DFT results

Q: What does rev-vdW-DF2 give for B2 adsorbed on Ru(0001) (remark: this method missed its lab check)?
A: The E_f (vs. BH₃(g), H₂(g)) is -2.46 eV.

Task: estimate the r2SCAN+rVV10//rev-vdW-DF2 result for Mo(cyclo[CCHCHCHCH])Cp adsorbed on Mo(110) (remark: the same calculation in rev-vdW-DF2 missed its lab check).
Answer: formation energy, ΔE_form, using solid Mo, CH₄ gas and H₂ gas as references 9.54 eV

Q: What does DFT-HSE06 give for the F_O defect in melt-quenched amorphous InGaZnO₄ (quench rate: 270 K/ps) (at an O site originally bonded to Ga at 1.90 Å, Zn at 1.98 Å, Zn at 2.05 Å, In at 2.19 Å, Fermi level at the conduction band minimum, against ½F2 and ½O2) (remark: a learned potential made the glass; not checked against measurements; one site in one model; includes a lasting rearrangement of the glass)?
A: The formation energy of the defect in the -1 charge state is 0.64 eV.